Q: What does HSE06 give for O_i near the a-HfO$_{2}$/a-InGaZn$_{4}$O$_{7}$ interface (0.5 Å into the amorphous InGaZn4O7 from interface 1, bonded to 1 Ga + 1 Hf + 1 O at charge 0, bonded to 1 Ga + 1 Hf + 2 Zn at charge -2) (remark: one site in one model; a metastable level; the glass itself may hold the carrier; this method missed its lab check; includes rebonding)?
A: The vertical trap level E$_{T}$ − E$_{V}$(a-InGaZn$_{4}$O$_{7}$) for charge -1 → -2 is 3.30 eV, the relaxation energy after the vertical transition from charge -1 to -2 is 1.59 eV, the vertical trap level E$_{T}$ − E$_{V}$(a-InGaZn$_{4}$O$_{7}$) for charge -2 → -1 is 0.47 eV, the relaxation energy after the vertical transition from charge -2 to -1 is 1.24 eV and the ΔQ = (Σ m$_{i}$ ΔR_i²)^½ between charge states -1 and -2 is 7.4 amu^½ Å.

Task: estimate the HSE06 result for H_i near the a-Al$_{2}$O$_{3}$/a-InGaZn$_{4}$O$_{7}$ interface (d = 2.2 Å from interface 1 into a-InGaZn$_{4}$O$_{7}$, bonding: 1 O (q = +1), 2 Ga (q = -1)) (remark: one site in one model; one charge is only metastable; this method missed its lab check; includes rebonding).
Answer: vertical trap level E$_{T}$ − E$_{V}$(a-InGaZn$_{4}$O$_{7}$) for charge 0 → +1 0.35 eV, relaxation energy after the vertical transition from charge 0 to +1 5.20 eV and ΔQ = (Σ m$_{i}$ ΔR_i²)^½ between charge states +1 and 0 5.7 amu^½ Å